Relaxed structures from a DFT study of interstitial H in amorphous Sn-Zn oxide (Sn:Zn = 1:1)

They can include metastable forms and reference structures, such as a clean host or a free molecule. Learned potentials proposed many of the starting structures, and made any amorphous part.

A periodic cell (HO93Sn31Zn31, charge +1), relaxed in r2SCAN:
156
Lattice="12.501 0 0 0 12.501 0 0 0 12.501" pbc="T T T"
O 1.27 11.678 0.111
Zn 2.729 0.487 0.152
Zn 5.056 3.107 0.161
O 10.254 3.836 0.274
Zn 1.211 9.665 0.299
O 5.738 1.129 0.389
Zn 10.712 9.376 0.366
O 8.213 5.566 0.726
O 1.242 7.031 0.711
Zn 4.572 10.645 0.744
O 11.149 0.474 0.771
O 3.319 2.286 0.796
Sn 11.827 2.56 0.807
Zn 2.292 3.946 0.853
Sn 8.473 3.535 1.127
Sn 7.243 12.494 1.131
O 0.407 4.185 1.16
O 8.6 1.529 1.296
O 4.517 7.145 1.418
O 2.711 9.389 1.501
O 12.043 10 1.565
O 6.33 10.711 1.587
O 10.752 6.543 1.656
O 7.814 8.306 1.757
Sn 0.257 12.027 1.789
O 3.7 12.14 1.761
O 0.851 1.487 1.875
Zn 6.369 7.043 1.852
O 8.827 11.483 1.971
Sn 0.11 5.918 2.114
O 5.24 3.236 2.244
Sn 2.747 7.466 2.196
Sn 4.579 1.31 2.402
O 2.35 5.412 2.471
Sn 9.957 0.629 2.557
O 10.988 2.401 2.694
Zn 9.301 7.336 2.806
Sn 7.66 9.971 2.945
Zn 2.994 10.668 2.924
O 6.452 0.625 2.982
O 8.225 3.852 3.08
O 0.813 7.541 3.175
Zn 11.236 9.752 3.366
O 1.415 11.606 3.431
O 11.37 11.872 3.409
O 6.357 6.039 3.504
Zn 0.417 2.272 3.598
Sn 6.233 4.109 3.699
O 11.763 5.007 3.695
O 9.45 9.178 3.722
Zn 9.792 4.536 4.082
O 3.177 8.173 4.121
Zn 2.9 4.79 4.223
O 3.89 1.217 4.301
O 4.318 10.719 4.286
O 9.24 1.063 4.354
O 6.647 8.773 4.389
O 9.068 6.382 4.535
O 1.488 3.435 4.722
O 7.724 11.188 4.666
Sn 7.338 0.677 4.889
O 6.498 2.555 4.92
O 4.588 4.395 4.984
O 12.438 9.572 5.007
Sn 1.189 7.863 5.112
Sn 0.3 11.7 5.1
Zn 7.135 6.752 5.169
Sn 4.764 8.943 5.207
O 0.072 1.229 5.284
Sn 0.185 4.859 5.458
O 1.961 5.949 5.645
Zn 8.398 9.611 5.609
Zn 10.554 1.565 5.671
O 10.597 3.669 5.67
Sn 3.829 12.167 5.655
Zn 4.464 2.537 5.808
O 12.087 6.8 5.905
Zn 10.167 6.881 6.044
O 5.792 0.119 6.229
O 2.029 11.297 6.2
O 5.372 7.37 6.295
Zn 1.321 2.213 6.567
O 7.244 5.246 6.642
O 11.56 11.668 6.646
O 8.085 1.464 6.693
Zn 7.242 3.242 6.657
O 2.388 8.312 6.666
O 9.721 8.674 6.706
O 3.16 1.313 6.809
Zn 5.106 5.233 6.814
O 4.504 10.421 6.82
Zn 11.355 9.745 6.881
O 0.265 3.874 7.174
O 7.323 9.632 7.316
O 5.359 3.314 7.363
Sn 6.333 11.279 7.641
O 10.629 1.646 7.705
Sn 10.764 3.72 7.711
Zn 2.213 6.546 7.693
O 10.064 5.73 7.765
Sn 2.334 9.938 7.779
Zn 12.031 0.309 8.188
O 0.361 9.484 8.17
O 8.793 3.47 8.346
Zn 5.333 7.691 8.261
O 4.039 6.016 8.354
Sn 8.137 5.451 8.542
Sn 8.716 1.388 8.634
O 7.412 7.33 8.605
Sn 8.818 8.79 8.613
O 7.969 11.988 8.604
O 0.998 1.613 8.657
Zn 3.082 1.642 8.753
O 10.087 10.459 8.81
O 3.907 8.95 8.909
O 2.574 3.635 9.04
Zn 5.739 3.041 9.193
Zn 11.446 6.238 9.249
O 0.947 6.419 9.167
O 2.476 11.258 9.258
O 10.586 8.007 9.384
O 5.423 11.595 9.367
O 11.518 4.066 9.529
O 6.459 4.841 9.514
O 7.061 1.74 9.772
H 0.955 11.671 9.787
O 12.461 11.71 9.819
Sn 11.71 9.674 9.858
Sn 0.766 3.248 9.959
O 4.421 1.901 10.134
Sn 3.476 5.075 10.117
O 9.836 0.618 10.192
O 7.955 9.551 10.333
Sn 4.01 10.444 10.254
Sn 8.911 11.325 10.373
O 8.78 5.622 10.59
Sn 5.771 0.566 10.842
O 3.083 6.904 10.909
Sn 1.085 6.778 11.193
O 0.536 8.831 11.175
Zn 11.534 0.247 11.271
O 1.778 4.589 11.326
O 11.714 6.099 11.288
Sn 6.909 5.271 11.441
O 10.61 10.688 11.416
O 0.069 2.038 11.47
O 4.793 4.718 11.576
O 4.119 12.001 11.569
O 7.415 12.016 11.636
O 4.625 9.415 11.783
O 6.402 7.128 11.88
Zn 4.506 7.525 12.018
Zn 7.793 8.446 11.976
O 9.646 8.03 12.187
O 7.008 3.446 12.277
Sn 10.006 6.044 12.27

A periodic cell (HO93Sn31Zn31, charge +1), relaxed in HSE06:
156
Lattice="12.501 0 0 0 12.501 0 0 0 12.501" pbc="T T T"
Zn 2.753 0.484 0.147
O 1.274 11.696 0.136
Zn 5.062 3.104 0.158
O 10.265 3.822 0.275
Zn 10.713 9.389 0.343
Zn 1.204 9.694 0.29
O 5.752 1.132 0.359
O 8.24 5.568 0.662
O 1.207 6.99 0.724
Zn 4.609 10.695 0.704
O 11.141 0.479 0.772
O 3.33 2.283 0.822
Sn 11.819 2.555 0.812
Zn 2.284 3.946 0.88
Sn 7.262 0.028 1.1
Sn 8.48 3.558 1.106
O 0.397 4.168 1.205
O 8.6 1.553 1.3
O 4.494 7.172 1.47
O 2.632 9.368 1.541
O 6.363 10.754 1.516
O 12.02 10.025 1.564
O 10.722 6.511 1.67
O 7.78 8.314 1.749
Sn 0.237 12.041 1.79
O 3.721 12.147 1.75
O 0.827 1.49 1.873
O 8.819 11.512 1.972
Sn 0.072 5.9 2.126
Sn 2.69 7.459 2.19
O 5.245 3.223 2.262
Sn 4.59 1.306 2.403
Zn 6.145 7.409 2.368
O 2.357 5.412 2.481
Sn 9.952 0.638 2.551
O 10.978 2.39 2.693
Zn 9.224 7.318 2.797
Sn 7.639 10.008 2.907
Zn 2.959 10.692 2.889
O 6.456 0.618 2.969
O 8.217 3.883 3.047
O 0.782 7.499 3.187
Zn 11.226 9.769 3.364
O 1.395 11.646 3.426
O 11.361 11.882 3.408
Zn 0.399 2.276 3.601
Sn 6.24 4.087 3.702
O 11.749 5.003 3.727
O 6.383 6.003 3.651
O 9.413 9.207 3.727
O 6.315 8.791 3.96
Zn 9.766 4.549 4.111
O 3.131 8.156 4.124
Zn 2.918 4.788 4.229
O 9.222 1.005 4.347
O 3.918 1.201 4.298
O 4.215 10.74 4.306
O 9.051 6.408 4.578
O 1.486 3.442 4.715
O 7.67 11.149 4.654
Sn 7.325 0.658 4.876
O 6.538 2.548 4.917
O 4.597 4.361 5.01
O 12.467 9.574 4.988
Sn 1.203 7.863 5.102
Sn 0.307 11.709 5.096
Sn 4.71 8.969 5.162
O 0.06 1.223 5.284
Zn 7.139 6.645 5.329
Sn 0.22 4.88 5.45
O 1.974 5.955 5.649
Zn 8.638 9.77 5.609
Zn 10.519 1.572 5.668
O 10.52 3.634 5.684
Sn 3.82 12.172 5.669
Zn 4.48 2.507 5.798
O 12.117 6.804 5.907
Zn 10.197 6.886 6.059
O 5.799 0.093 6.216
O 2.026 11.306 6.219
O 5.458 7.484 6.263
Zn 1.306 2.213 6.555
O 11.587 11.649 6.641
O 8.103 1.411 6.686
Zn 7.25 3.184 6.686
O 7.213 5.184 6.714
O 2.384 8.324 6.663
O 9.809 8.693 6.711
O 3.151 1.308 6.796
O 4.517 10.425 6.807
Zn 5.097 5.116 6.89
Zn 11.457 9.722 6.894
O 0.236 3.874 7.131
O 7.426 9.678 7.236
O 5.368 3.217 7.391
Sn 6.354 11.254 7.621
O 10.63 1.638 7.711
Sn 10.759 3.707 7.698
Zn 2.223 6.566 7.703
O 10.071 5.709 7.763
Sn 2.36 9.942 7.775
Zn 12.039 0.309 8.188
Zn 5.348 7.679 8.234
O 0.406 9.48 8.207
O 8.802 3.447 8.346
O 4.052 6.004 8.358
O 7.484 7.328 8.506
Sn 8.728 1.367 8.629
Sn 8.164 5.437 8.57
Sn 8.855 8.794 8.593
O 7.971 11.978 8.602
O 1.004 1.634 8.664
Zn 3.097 1.675 8.739
O 10.108 10.459 8.81
O 3.928 8.949 8.892
O 2.572 3.652 9.068
Zn 5.774 3.04 9.237
Zn 11.46 6.232 9.248
O 0.97 6.423 9.19
O 2.494 11.231 9.266
O 10.613 8.017 9.373
O 5.458 11.55 9.357
O 11.547 4.065 9.494
O 6.492 4.83 9.521
O 7.088 1.715 9.773
H 0.967 11.664 9.78
O 12.479 11.706 9.819
Sn 11.719 9.678 9.861
Sn 0.767 3.246 9.974
O 4.444 1.873 10.121
Sn 3.452 5.091 10.141
O 9.835 0.597 10.177
Sn 4.028 10.43 10.241
O 7.991 9.534 10.311
Sn 8.916 11.309 10.354
O 8.798 5.617 10.574
Sn 5.793 0.546 10.816
O 3.072 6.889 10.958
Sn 1.077 6.78 11.209
O 0.511 8.821 11.194
Zn 11.525 0.256 11.26
O 1.76 4.578 11.337
O 11.715 6.091 11.29
Sn 6.917 5.295 11.443
O 10.617 10.69 11.396
O 0.055 2.051 11.474
O 4.154 11.995 11.543
O 4.792 4.703 11.551
O 6.382 7.165 11.599
O 7.437 12.021 11.617
O 4.467 9.405 11.815
Zn 7.784 8.396 11.999
Zn 4.548 7.505 12.06
O 9.648 8.023 12.203
O 7.004 3.476 12.284
Sn 10.012 6.05 12.259

A periodic cell (O93Sn31Zn31), relaxed in r2SCAN:
155
Lattice="12.501 0 0 0 12.501 0 0 0 12.501" pbc="T T T"
O 1.286 11.652 0.137
Zn 2.716 0.477 0.155
Zn 5.054 3.097 0.181
O 10.245 3.817 0.261
Zn 1.211 9.653 0.29
O 5.72 1.112 0.383
Zn 10.696 9.331 0.352
O 11.143 0.466 0.749
O 8.197 5.54 0.725
O 1.235 7.018 0.712
Zn 4.561 10.62 0.73
O 3.311 2.276 0.794
Sn 11.828 2.537 0.789
Zn 2.275 3.94 0.8
Sn 8.468 3.518 1.132
Sn 7.229 12.474 1.127
O 0.397 4.162 1.175
O 8.584 1.513 1.298
O 4.522 7.126 1.41
O 2.72 9.37 1.491
O 12.027 9.971 1.553
O 6.318 10.688 1.586
O 10.749 6.508 1.658
Zn 6.387 6.998 1.819
O 7.815 8.283 1.762
Sn 0.236 12.007 1.776
O 3.704 12.126 1.759
O 0.841 1.466 1.877
O 8.813 11.473 1.976
Sn 0.112 5.899 2.119
O 5.247 3.22 2.242
Sn 2.749 7.449 2.189
Sn 4.576 1.296 2.4
Sn 9.951 0.62 2.549
O 2.348 5.402 2.463
O 10.977 2.393 2.677
Zn 9.303 7.316 2.802
Sn 7.657 9.95 2.943
Zn 2.984 10.657 2.913
O 6.449 0.606 2.98
O 8.228 3.834 3.086
O 0.812 7.527 3.175
Zn 11.238 9.729 3.358
O 1.397 11.578 3.412
O 11.358 11.856 3.396
O 6.363 6.02 3.493
Zn 0.417 2.258 3.6
Sn 6.233 4.092 3.704
O 11.771 4.989 3.707
O 9.449 9.161 3.72
Zn 9.803 4.503 4.094
O 3.185 8.154 4.109
Zn 2.896 4.775 4.211
O 3.89 1.211 4.295
O 4.324 10.701 4.264
O 9.254 1.045 4.36
O 6.651 8.752 4.389
O 9.081 6.36 4.532
O 1.499 3.419 4.72
O 7.725 11.17 4.666
Sn 7.348 0.664 4.889
O 6.5 2.535 4.913
O 4.583 4.377 4.969
O 12.431 9.552 4.999
Sn 1.187 7.85 5.113
Sn 0.292 11.689 5.087
Zn 7.149 6.74 5.154
Sn 4.765 8.926 5.198
O 0.084 1.216 5.281
Sn 0.199 4.835 5.469
O 1.97 5.94 5.644
Zn 8.412 9.595 5.61
Sn 3.845 12.146 5.634
Zn 10.561 1.511 5.714
O 10.604 3.645 5.687
Zn 4.434 2.518 5.83
O 12.094 6.778 5.914
Zn 10.173 6.852 6.053
O 2.036 11.263 6.138
O 5.805 0.1 6.224
O 5.37 7.353 6.292
Zn 1.341 2.177 6.618
Zn 7.246 3.233 6.648
O 7.259 5.24 6.624
O 2.395 8.324 6.649
O 11.54 11.659 6.621
O 8.098 1.464 6.69
O 9.73 8.646 6.702
O 3.174 1.233 6.815
Zn 5.1 5.242 6.794
O 4.539 10.386 6.794
Zn 11.35 9.739 6.888
O 0.277 3.85 7.178
O 5.367 3.333 7.321
O 7.336 9.605 7.311
Sn 6.347 11.253 7.632
O 10.636 1.616 7.737
Sn 10.78 3.692 7.73
Zn 2.22 6.572 7.701
O 10.068 5.715 7.782
Sn 2.314 9.973 7.753
O 0.383 9.495 8.155
Zn 12.02 0.213 8.269
O 8.802 3.459 8.349
Zn 5.308 7.687 8.255
O 4.051 6.037 8.354
Sn 8.124 5.426 8.536
O 1.003 1.581 8.631
O 7.414 7.312 8.614
Sn 8.837 8.77 8.622
O 7.962 11.995 8.589
Sn 8.696 1.391 8.651
Zn 2.934 1.032 8.829
O 10.041 10.459 8.791
O 3.814 8.947 8.91
O 2.577 3.665 9.023
O 2.698 11.451 9.047
Zn 5.589 2.978 9.147
Zn 11.448 6.263 9.242
O 0.95 6.43 9.166
O 10.632 8.05 9.383
O 5.51 11.501 9.408
O 11.555 4.045 9.533
O 6.446 4.78 9.492
O 6.997 1.748 9.746
O 12.38 11.694 9.837
Sn 0.815 3.222 9.932
Sn 11.736 9.783 9.862
O 4.333 1.741 10.025
Sn 3.453 5.076 10.109
O 9.751 0.647 10.245
Sn 4.003 10.45 10.228
O 7.932 9.534 10.322
Sn 8.893 11.317 10.372
O 8.767 5.588 10.584
Sn 5.758 0.544 10.83
O 3.079 6.897 10.917
Zn 11.561 0.231 11.217
Sn 1.072 6.788 11.19
O 0.534 8.829 11.173
O 1.779 4.588 11.348
O 11.706 6.088 11.282
Sn 6.893 5.225 11.413
O 0.101 2.036 11.463
O 10.519 10.646 11.451
O 4.786 4.671 11.551
O 4.097 11.974 11.569
O 7.386 11.998 11.638
O 4.615 9.402 11.753
O 6.397 7.087 11.873
Zn 7.787 8.411 11.933
Zn 4.507 7.518 12.013
O 9.623 7.975 12.192
O 7.003 3.417 12.281
Sn 10.001 6.003 12.267

A periodic cell (HO93Sn31Zn31, charge +1), relaxed in r2SCAN:
156
Lattice="12.501 0 0 0 12.501 0 0 0 12.501" pbc="T T T"
O 1.347 11.642 0.01
Zn 2.776 0.576 0.224
Zn 5.114 3.096 0.234
O 5.733 1.117 0.414
O 10.282 3.868 0.363
Zn 10.425 9.359 0.383
Zn 1.067 9.239 0.526
O 1.286 7.107 0.678
Zn 4.584 10.615 0.724
O 11.14 0.461 0.755
Sn 11.861 2.584 0.844
O 8.173 5.546 0.775
O 3.352 2.325 0.873
Zn 2.347 3.997 0.869
Sn 7.25 12.467 1.141
Sn 8.482 3.524 1.167
O 0.453 4.199 1.2
O 8.612 1.516 1.327
O 4.65 7.19 1.349
O 2.74 9.368 1.527
O 11.954 9.961 1.501
O 10.821 6.71 1.596
O 6.314 10.699 1.626
Zn 6.56 6.951 1.674
Sn 0.199 11.962 1.711
O 0.887 1.394 1.808
O 3.724 12.139 1.764
O 7.924 8.264 1.932
O 8.84 11.46 1.969
Sn 0.149 5.987 2.068
Sn 2.913 7.44 2.218
O 5.325 3.226 2.256
Sn 4.627 1.307 2.431
O 2.454 5.424 2.412
Sn 9.96 0.615 2.576
O 11.047 2.357 2.708
Zn 9.403 7.372 2.874
Zn 3.062 10.662 2.939
O 6.49 0.626 2.997
Sn 7.659 9.944 2.973
O 8.274 3.823 3.125
O 0.931 7.529 3.192
O 1.396 11.51 3.292
Zn 11.299 9.725 3.403
O 11.39 11.855 3.386
O 6.427 6.055 3.452
Zn 0.469 2.207 3.558
O 11.735 5.061 3.581
Sn 6.267 4.14 3.714
O 9.511 9.236 3.798
Zn 9.829 4.523 4.082
O 3.302 8.082 4.12
Zn 2.931 4.786 4.199
O 3.933 1.234 4.313
O 9.319 1.014 4.409
O 4.319 10.709 4.355
O 9.186 6.383 4.55
O 6.676 8.73 4.524
O 1.488 3.455 4.61
O 7.714 11.2 4.641
Sn 7.379 0.696 4.907
O 6.542 2.574 4.925
O 4.624 4.429 4.96
O 0.027 9.601 5.016
Sn 0.362 11.717 5.016
Zn 7.273 6.793 5.066
Sn 1.32 7.821 5.162
O 0.166 1.229 5.253
Sn 0.152 4.84 5.332
Sn 4.771 8.941 5.297
Zn 8.493 9.647 5.574
O 10.78 3.818 5.677
O 2 5.887 5.663
Sn 3.932 12.215 5.69
Zn 4.509 2.603 5.838
O 12.163 6.8 5.842
Zn 10.604 1.106 5.86
Zn 10.259 6.879 6.081
O 2.06 11.454 6.128
O 5.875 0.129 6.275
O 5.165 7.406 6.493
Zn 1.382 2.189 6.58
Zn 7.338 3.336 6.614
O 7.343 5.392 6.617
O 2.535 8.598 6.554
O 11.549 11.792 6.564
O 8.174 1.526 6.667
O 9.861 8.707 6.66
O 3.241 1.359 6.82
Zn 5.213 5.371 6.816
Zn 11.409 9.839 6.828
O 4.585 10.44 6.907
O 0.446 3.987 7.145
O 5.472 3.441 7.299
O 7.479 9.675 7.252
Sn 10.867 3.723 7.695
Zn 1.876 5.404 7.741
Sn 2.2 10.182 7.74
Sn 6.385 11.231 7.682
O 10.694 1.644 7.768
O 10.184 5.744 7.799
Zn 3.949 7.683 7.993
O 0.326 9.717 8.165
O 8.851 3.524 8.266
O 3.824 5.808 8.307
Zn 12.09 0.208 8.376
Sn 8.222 5.493 8.547
Sn 8.984 8.915 8.518
Sn 8.699 1.475 8.63
O 0.996 1.608 8.635
O 7.978 12.078 8.582
Zn 2.987 1.174 8.816
O 10.155 10.625 8.805
O 7.837 7.367 8.93
O 2.481 3.709 8.998
O 2.699 11.672 9.004
Zn 5.659 3.051 9.112
O 3.296 9.088 9.077
O 0.897 6.368 9.162
Zn 11.417 6.335 9.289
O 10.717 8.17 9.399
O 5.502 11.549 9.436
O 11.565 4 9.526
O 6.504 4.85 9.455
O 7.023 1.814 9.749
Sn 11.75 9.852 9.944
O 4.37 1.878 10.037
Sn 0.789 3.192 10.007
O 7.896 9.7 10.097
O 12.457 11.771 10.083
Sn 3.488 5.003 10.179
Sn 3.91 10.598 10.232
O 9.708 0.749 10.259
Sn 8.874 11.401 10.36
O 8.844 5.444 10.653
Sn 5.768 0.617 10.835
O 3.119 6.85 10.913
Sn 1.096 6.81 11.127
Zn 11.358 0.396 11.23
Zn 7.8 8.158 11.173
O 0.578 8.852 11.172
O 11.723 6.106 11.316
O 1.825 4.524 11.381
Sn 6.934 5.163 11.395
O 0.072 2.038 11.515
O 10.441 10.683 11.483
O 4.848 4.616 11.561
H 0.898 11.703 11.622
O 4.065 12.096 11.566
O 7.386 12.056 11.64
O 4.581 9.482 11.689
O 6.418 7.038 11.804
Zn 4.555 7.595 11.954
O 9.479 7.965 12.085
O 7.062 3.373 12.28
Sn 9.995 6.038 12.296

A periodic cell (HO93Sn31Zn31, charge +1), relaxed in HSE06:
156
Lattice="12.501 0 0 0 12.501 0 0 0 12.501" pbc="T T T"
O 1.34 11.674 0.027
Zn 2.812 0.56 0.211
Zn 5.113 3.09 0.229
O 5.746 1.111 0.388
O 10.276 3.866 0.369
Zn 10.421 9.384 0.364
Zn 1.048 9.233 0.549
O 1.258 7.099 0.691
Zn 4.625 10.633 0.69
O 11.135 0.47 0.763
Sn 11.849 2.59 0.849
O 8.182 5.547 0.774
O 3.361 2.31 0.889
Zn 2.328 3.978 0.879
Sn 7.264 12.484 1.128
Sn 8.485 3.536 1.168
O 0.438 4.196 1.226
O 8.611 1.53 1.332
O 4.631 7.182 1.356
O 2.723 9.343 1.54
O 11.946 9.993 1.498
O 10.817 6.69 1.609
O 6.34 10.72 1.615
Zn 6.537 6.959 1.706
Sn 0.191 11.988 1.716
O 0.86 1.412 1.816
O 3.752 12.133 1.754
O 7.896 8.275 1.953
O 8.839 11.483 1.972
Sn 0.143 5.984 2.08
Sn 2.903 7.432 2.229
O 5.331 3.206 2.258
Sn 4.641 1.296 2.428
O 2.45 5.428 2.419
Sn 9.956 0.626 2.576
O 11.029 2.36 2.702
Zn 9.39 7.384 2.874
Zn 3.053 10.668 2.917
O 6.5 0.632 2.984
Sn 7.661 9.962 2.969
O 8.266 3.837 3.115
O 0.935 7.514 3.202
O 1.39 11.527 3.283
Zn 11.293 9.764 3.405
O 11.395 11.88 3.385
O 6.421 6.029 3.467
Zn 0.444 2.22 3.567
O 11.746 5.07 3.597
Sn 6.26 4.122 3.709
O 9.504 9.255 3.78
Zn 9.824 4.545 4.088
O 3.302 8.069 4.126
Zn 2.922 4.787 4.213
O 3.959 1.204 4.303
O 9.316 0.999 4.409
O 4.294 10.693 4.354
O 6.667 8.743 4.518
O 1.469 3.463 4.628
O 9.181 6.401 4.559
O 7.708 11.206 4.627
Sn 7.381 0.695 4.898
O 6.562 2.573 4.92
O 4.625 4.402 4.951
O 0.04 9.612 5.007
Sn 0.383 11.716 5.014
Zn 7.261 6.782 5.071
Sn 1.322 7.817 5.16
O 0.176 1.215 5.252
Sn 0.149 4.852 5.345
Sn 4.772 8.938 5.282
Zn 8.485 9.643 5.563
O 10.782 3.861 5.694
O 1.988 5.892 5.67
Sn 3.94 12.198 5.682
Zn 4.526 2.584 5.839
O 12.17 6.809 5.842
Zn 10.609 1.062 5.862
Zn 10.265 6.881 6.092
O 2.071 11.444 6.129
O 5.88 0.11 6.256
O 5.156 7.404 6.47
Zn 1.383 2.196 6.57
Zn 7.337 3.332 6.621
O 7.346 5.389 6.637
O 2.512 8.601 6.552
O 11.57 11.789 6.554
O 8.165 1.514 6.666
O 9.865 8.716 6.659
O 3.246 1.339 6.8
Zn 5.216 5.357 6.835
Zn 11.425 9.838 6.827
O 4.607 10.431 6.885
O 0.441 3.992 7.146
O 5.474 3.43 7.304
O 7.493 9.684 7.253
Sn 10.869 3.719 7.696
Sn 2.199 10.175 7.738
Sn 6.393 11.228 7.665
O 10.69 1.648 7.756
Zn 1.864 5.399 7.763
O 10.186 5.736 7.814
Zn 3.952 7.678 7.974
O 0.333 9.735 8.178
O 8.862 3.517 8.264
O 3.818 5.81 8.338
Zn 12.094 0.218 8.385
Sn 8.998 8.924 8.509
Sn 8.699 1.472 8.618
O 1.005 1.615 8.649
Sn 8.236 5.487 8.551
O 7.973 12.079 8.572
Zn 2.992 1.158 8.8
O 10.158 10.629 8.797
O 7.879 7.364 8.923
O 2.466 3.722 9.023
O 2.714 11.652 8.996
Zn 5.672 3.049 9.123
O 3.312 9.094 9.058
O 0.894 6.368 9.196
Zn 11.409 6.346 9.302
O 10.724 8.194 9.397
O 5.52 11.533 9.42
O 11.575 3.987 9.514
O 6.539 4.841 9.454
O 7.039 1.802 9.749
Sn 11.747 9.868 9.943
O 4.389 1.843 10.018
Sn 0.784 3.189 10.016
O 7.918 9.695 10.087
O 12.452 11.774 10.094
O 9.706 0.738 10.23
Sn 3.445 5.018 10.201
Sn 3.934 10.59 10.208
Sn 8.871 11.401 10.338
O 8.843 5.457 10.665
Sn 5.785 0.604 10.817
O 3.082 6.84 10.956
Sn 1.066 6.827 11.147
Zn 7.819 8.128 11.142
Zn 11.343 0.406 11.235
O 0.548 8.854 11.187
O 11.707 6.11 11.326
O 1.811 4.497 11.397
Sn 6.937 5.162 11.386
O 0.046 2.057 11.522
O 4.85 4.585 11.509
O 10.43 10.691 11.46
O 4.094 12.077 11.545
H 0.895 11.721 11.642
O 7.4 12.058 11.63
O 4.556 9.478 11.676
O 6.413 7.023 11.778
Zn 4.554 7.594 11.961
O 9.475 7.962 12.108
O 7.06 3.398 12.297
Sn 9.987 6.043 12.311

A periodic cell (HO93Sn31Zn31, charge +1), relaxed in r2SCAN:
156
Lattice="12.501 0 0 0 12.501 0 0 0 12.501" pbc="T T T"
O 1.291 11.633 0.147
Zn 2.691 0.498 0.221
Zn 5.091 3.113 0.231
O 10.258 3.85 0.327
Zn 10.619 9.37 0.334
O 5.731 1.134 0.408
Zn 1.231 9.62 0.354
O 1.292 7.04 0.691
O 11.137 0.466 0.762
Sn 11.829 2.555 0.835
O 8.168 5.555 0.754
Zn 4.553 10.593 0.764
O 3.332 2.281 0.854
Zn 2.308 3.944 0.89
Sn 8.465 3.519 1.149
O 0.406 4.188 1.167
Sn 7.216 12.47 1.168
O 8.582 1.513 1.321
O 4.592 7.126 1.326
O 2.767 9.373 1.533
O 11.997 9.964 1.529
O 10.785 6.621 1.641
O 6.308 10.68 1.622
Zn 6.456 6.985 1.773
Sn 0.226 12.001 1.771
O 3.727 12.122 1.781
O 0.848 1.464 1.876
O 7.867 8.252 1.915
O 8.814 11.46 1.973
Sn 0.134 5.949 2.075
Sn 2.84 7.418 2.163
O 5.286 3.236 2.255
Sn 4.58 1.314 2.416
O 2.411 5.374 2.44
Sn 9.945 0.605 2.557
O 10.992 2.374 2.715
Zn 9.357 7.356 2.858
Zn 2.989 10.685 2.95
O 6.445 0.622 3.002
Sn 7.646 9.937 2.98
O 8.247 3.844 3.104
O 0.905 7.49 3.189
Zn 11.296 9.7 3.36
O 1.391 11.611 3.406
O 11.36 11.851 3.409
O 6.392 6.054 3.5
Zn 0.416 2.227 3.606
O 11.742 5.011 3.619
Sn 6.247 4.132 3.714
O 9.498 9.214 3.787
Zn 9.813 4.523 4.067
O 3.297 8.023 4.072
Zn 2.918 4.767 4.211
O 3.912 1.24 4.311
O 9.263 1.064 4.364
O 4.265 10.692 4.36
O 6.646 8.745 4.513
O 9.152 6.37 4.552
O 7.725 11.204 4.644
O 1.47 3.424 4.708
Sn 7.358 0.694 4.899
O 6.525 2.569 4.921
O 4.607 4.412 4.975
O 0.065 9.559 4.961
Zn 7.221 6.801 5.121
Sn 1.366 7.809 5.128
Sn 0.271 11.731 5.075
O 0.054 1.245 5.325
Sn 4.721 8.925 5.282
Sn 0.149 4.864 5.368
Zn 8.524 9.663 5.574
Zn 10.525 1.593 5.719
O 10.718 3.733 5.705
O 1.995 5.884 5.688
Sn 3.895 12.214 5.676
Zn 4.506 2.586 5.844
O 12.156 6.833 5.845
Zn 10.23 6.856 6.068
O 2.017 11.477 6.16
O 5.858 0.143 6.264
O 5.217 7.388 6.456
O 2.629 8.628 6.473
Zn 1.393 2.228 6.57
Zn 7.318 3.314 6.613
O 7.338 5.33 6.608
O 8.177 1.539 6.678
O 9.864 8.689 6.674
Zn 11.588 9.547 6.727
O 11.562 11.585 6.668
O 3.235 1.356 6.817
Zn 5.197 5.336 6.816
O 4.587 10.46 6.907
O 0.393 4.052 7.183
O 5.46 3.415 7.316
O 7.507 9.727 7.259
O 10.695 1.668 7.729
Sn 2.254 10.167 7.719
Sn 6.38 11.266 7.676
Sn 10.874 3.751 7.769
Zn 1.876 5.456 7.783
O 10.19 5.755 7.817
H 10.235 11.199 7.928
Zn 4.096 7.694 8.022
O 0.423 9.504 8.139
Zn 12.134 0.295 8.23
O 8.871 3.524 8.332
O 3.852 5.831 8.315
Sn 8.2 5.474 8.543
Sn 8.925 8.845 8.519
O 1.028 1.659 8.606
O 8.007 12.071 8.6
Sn 8.726 1.477 8.653
O 7.719 7.343 8.706
O 10.113 10.632 8.712
Zn 2.993 1.157 8.81
O 2.471 3.764 8.99
O 2.721 11.658 8.993
Zn 5.679 3.048 9.132
O 3.366 9.085 9.057
O 0.88 6.401 9.193
Zn 11.411 6.382 9.306
O 10.698 8.242 9.391
O 6.5 4.842 9.481
O 5.533 11.539 9.456
O 11.576 3.994 9.596
O 7.034 1.79 9.765
O 12.435 11.752 9.815
Sn 11.865 9.843 9.882
O 4.365 1.886 10.03
Sn 0.813 3.191 10.037
O 9.795 0.719 10.246
Sn 3.5 5.017 10.188
O 8.014 9.667 10.166
Sn 3.918 10.604 10.239
Sn 8.872 11.444 10.426
O 8.832 5.549 10.633
Sn 5.75 0.625 10.852
O 3.116 6.865 10.898
Zn 11.589 0.246 11.229
Sn 1.103 6.811 11.168
O 0.611 8.86 11.177
O 11.705 6.162 11.313
O 1.841 4.518 11.396
Sn 6.936 5.222 11.413
O 10.533 10.675 11.378
O 0.121 2.002 11.527
Zn 7.814 8.326 11.504
O 4.85 4.662 11.586
O 4.062 12.1 11.566
O 4.564 9.486 11.705
O 7.374 12.041 11.666
O 6.421 7.107 11.785
Zn 4.547 7.597 11.945
O 9.555 8.005 12.166
O 7.042 3.404 12.265
Sn 9.994 6.038 12.307
